Simulation summary

CuZn2SeO6 in C2/c / r2SCAN+U / energy above hull 63 meV/atom / density 5.77 g/cm³